a 6-atom Au cluster on hydroxylated monoclinic HfO2(-111), with 2.3 terminal OH and 2.3 bridging OH per nm², lowest form found, unreacted with the surface
functional: r²SCAN+rVV10
remark: this method missed its lab check; rests on an intact structure that is metastable against reacting with the surface; the flat form isn't level
binding energy per atom against isolated adatoms (positive if bound): 1.42 eV
energy to detach one atom as an isolated adatom: 2.01 eV
energy per atom relative to the bulk metal: 1.11 eV
binding energy per atom against free atoms (positive if bound): 2.70 eV
energy to split into adsorbed clusters of 4 and 2 atoms: 0.35 eV
energy to split into adsorbed clusters of 3 and 3 atoms: 2.15 eV